First-principles data

## amorphous oxide with a metal composition of In:Ga:Zn = 4:2:3, H atom (of a hydroxyl; nearest O at 1.039 and 1.45 Å; its O has Ga at 1.84 Å (which has 4 O), Zn at 1.93 Å (4 O)) at interstitial H (charge -1; as a hydroxyl; nearest metals Ga at 2.2 Å, Zn at 2.2 Å, Ga at 2.5 Å, Zn at 2.6 Å and In at 3.1 Å)
LAK on r2SCAN geometries results
remark: such values missed their lab check, which had only other elements; a learned potential made the glass; metals trap two of the electrons, and in HSE06 such forms are almost never as stable as charge +1; includes a lasting rearrangement of the glass
²H NMR quadrupolar coupling parameter C_Q: 0.111 MHz
asymmetry parameter η of the electric field gradient tensor: 0.21

## V_O defect in amorphous In-Ga-Zn oxide, In/Ga/Zn = 1/1/2, 162-atom model no. 6
HISS results
remark: a learned potential made the glass; not checked against measurements
trap depth below E_C of the (+2/0) level, with the energetically preferred site taken for each charge: 0.18 eV

## reaction Ti(N(CH3)2)2(NH2)Cl2* → Ti(N(CH3)2)2Cl2* + NH2* on N/Ti-terminated TiN(100)
harmonic transition-state theory on RPBE//rev-vdW-DF2 results
log10(k_f/s⁻¹) at 200 °C: 1.6
log10(k_f/s⁻¹) at 300 °C: 3.6
log10(k_f/s⁻¹) at 400 °C: 5.0
log₁₀(k_−1/s⁻¹), reverse step, per site with θ = 1 for each reacting adsorbate, T = 300 °C: 5.6

## zinc-blende AlP, Sb replacing Al, q = +2, defect density 1×10²⁰ cm⁻³, without phonon-carrier scattering
PBEsol (partly with r2SCAN force constants) + T-matrix and Boltzmann transport results
remark: the same calculation in r2SCAN missed its lab check on dopants that give free carriers
mean phonon-defect scattering rate τ⁻¹ at 1 THz from the mass perturbation V_M alone: 0.68 ns⁻¹
mean phonon-defect scattering rate τ⁻¹ at 1.5 THz from the mass perturbation V_M alone: 6.0 ns⁻¹
mean phonon-defect scattering rate τ⁻¹ at 2 THz from the mass perturbation V_M alone: 57 ns⁻¹
mean phonon-defect scattering rate τ⁻¹ at 3 THz from the mass perturbation V_M alone: 100 ns⁻¹
mean phonon-defect scattering rate τ⁻¹ at 4 THz from the mass perturbation V_M alone: 48 ns⁻¹
mean phonon-defect scattering rate τ⁻¹ at 6 THz from the mass perturbation V_M alone: 40 ns⁻¹

## a-Si:H (10% H, H12Si108 cell), reaction Si-Si + HF → Si-F + H-Si of one molecule with one Si-Si bond, one typical site, d(Si–Si) = 2.36 Å, attacked Si bound to 4 Si, leaving Si to 4 Si, ∠(attacked–leaving–neighbor) = 88°, 102°, 111°
PBE0-D3(BJ) on r2SCAN+rVV10 geometries results
remark: a learned potential made the glass; the highest of 2 saddles
theoretical transition-state band gap at Γ: 2.22 eV

## 4H-SiC (space group P63mc), B on C's site next to interstitial F, 4H polytype, charge 0, on the C site with 4 Si at 1.89 Å, atom: B with 1 F at 1.48 Å and 3 Si at 1.90 to 1.92 Å, part of the defect
r2SCAN ΔSCF results
remark: such values missed their lab check, which had only other elements
B 1s BE shift referenced to the boron-on-silicon defect with charge -1: -1.71 eV
initial-state term of ΔE_B(B 1s) (reference: B on the Si site, defect charge -1): -1.83 eV
final-state component of the B 1s CLS (vs. B_Si with q = -1): 0.12 eV

## fluorinated m-ZrO2(-111) with 18.0 F/nm², ligand transfer F* + TiCl4 → Cl* + TiFCl3, which hands Cl to a top Zr atom (originally bonded to 5 F and 3 O), surface area of 1.33 nm² per cell
transition-state theory on r2SCAN+rVV10 results
remark: this method missed its lab check on barriers; a higher saddle may lie on the way; a lower path may exist; the products lie above the transition state; the starting site has a lower form; the surface is metastable, as it has a lower form
log10 of the reaction rate per free site (s⁻¹) from the gas at 1 Torr and 150 °C: 1.3
log10 of the reaction rate per free site (s⁻¹) from the gas at 1 Torr and 250 °C: 1.1
log10 of the reaction rate per free site (s⁻¹) from the gas at 1 Torr and 350 °C: 1.0
log10 of the unimolecular rate constant in s⁻¹ at 150 °C, adsorbed state to transition state: 3.5
log10 of the unimolecular rate constant in s⁻¹ at 250 °C, adsorbed state to transition state: 5.4
log10 of the unimolecular rate constant in s⁻¹ at 350 °C, adsorbed state to transition state: 6.7

## amorphous SiOCN with 11% H (modelled as Si40O40N18C10H14), reaction Si-O + HF → Si-F + H-O of one molecule with one Si-O bond, mean over 3 typical bonds
r2SCAN on r2SCAN+rVV10 geometries results
remark: the same calculation in r2SCAN+rVV10 missed its lab check on reaction energies; the glass is a bond-switching model; at some sites the attacked bond doesn't fully break
Δ_rE relative to the infinitely separated molecule and glass, negative if exoergic: 0.61 eV

## formation of BH2* and hfac* from BH2OC(CF3)(CHC(CF3)(O))* on the (111) facet of Ir, hfac: hexafluoroacetylacetonate
rev-vdW-DF2 results
remark: not checked against measurements; a bond is so stretched that an adsorbate may be little more than its pieces
ΔE_rxn (species adsorbed separately): 0.08 eV

## a-SiO2 (4.1 OH/nm²), reaction O-H* + Ru(tmm)(CO)3 → O-Ru(CO)3(tmm·H)* (Ru(tmm)(CO)3 = tricarbonyl(trimethylenemethane)ruthenium) at a full inhibitor layer of benzotriazole (bound by benzotriazole + OH* → C6H4N3* + H2O; 2.1 per nm²), less one molecule per cell,, A = 1.45 nm² per cell
r2SCAN+rVV10 results
remark: not checked against measurements; a lower path may exist; one patch of a glass that a learned potential made; the reference layer relaxed to a lower form; the slab has a lower form
transition-state level, with the zero of energy at the separated reactants: 0.80 eV
activation energy from the adsorbed state: 1.53 eV
shift of the transition-state energy by the inhibitor, inhibited less uninhibited surface, each at its best site: 0.63 eV

## a-InGaZnO4 obtained at a quenching rate of 270 K ps⁻¹, O atom (bonded to 2 In and 2 Zn at 1.99 to 2.50 Å), defect-free quenched configuration #2
HSE06 on r2SCAN geometries results
remark: such values missed their lab check; a learned potential made the glass; the sign means little, as η is near 1
nuclear quadrupole coupling constant C_Q of ¹⁷O: 3.60 MHz

## wurtzite GaN (space group P63mc), Li on Ga's site next to a vacancy of N, net spin 1 μB at charge 0 and 0 μB at charge -1, in a metastable form at charge -1
HISS + one-dimensional multiphonon theory with HSE06 coupling results
remark: one charge is never the lowest (negative U); such values missed their lab check badly, and real capture can be far faster
σ_n(T = 300 K) for direct multiphonon capture of an electron at a defect of charge 0: 4.4e-18 cm²

## SiCl3F adsorbed on the Si-terminated CoSi2(111) surface
r2SCAN+rVV10//rev-vdW-DF2 results
remark: the same calculation in rev-vdW-DF2 missed its lab check on binding energies
Gibbs adsorption energy within the harmonic approximation at 200 °C and 10 Pa: 0.81 eV
Gibbs adsorption energy within the harmonic approximation at 300 °C and 10 Pa: 1.04 eV
Gibbs adsorption energy within the harmonic approximation at 400 °C and 10 Pa: 1.28 eV

## bare Mo(110) versus amorphous SiO2 with 4.1 OH per nm², initial uptake of tetrakis(dimethylamido)molybdenum with no inhibitor, precursor at 10 Pa
transition-state theory on rev-vdW-DF2//r2SCAN+rVV10 (no better than guessing on published processes) results
remark: this method missed its lab check on sticking probabilities; first steps on ideal surfaces, not a film's selectivity; one patch of a glass that a learned potential made; the slab has a lower form; this approach missed its lab check on selectivity; uptake on Mo(110) may be too high; uptake on SiO2 may be too high
log10[uptake rate on Mo(110) / uptake rate on SiO2] at 150 °C: 0.0
log10[uptake rate on Mo(110) / uptake rate on SiO2] at 250 °C: 0.0
log10[uptake rate on Mo(110) / uptake rate on SiO2] at 350 °C: 0.0

## the reaction SiH2OC(CH3)(CHC(CH3)(O))* → acac* + SiH2* on Ni(111), acac: acetylacetonate
optB88-vdW//rev-vdW-DF2 results
remark: not checked against measurements
ΔE_rxn (species adsorbed separately): 0.30 eV

## amorphous Ga-Zn-O with Ga:Zn = 2:1, Ga atom (neighbours O at 1.86, 1.88, 1.95 and 2.02 Å; H at 1.74 Å; nearest metal Ga at 2.86 Å; 1.63 Å from the defect) at an O vacancy holding two H (charge +2; as one H on metal and a hydroxyl; the missing O was bonded to 3 Ga; nearest metals Ga at 1.6 Å, Ga at 2.0 Å, Ga at 2.7 Å, Ga at 3.4 Å and Ga at 3.4 Å)
r2SCAN results
remark: such values missed their lab check; a learned potential made the glass; includes a lasting rearrangement of the glass
quadrupole interaction constant C_Q of the ⁷¹Ga nucleus: 23.9 MHz
asymmetry parameter η of the electric field gradient tensor: 0.30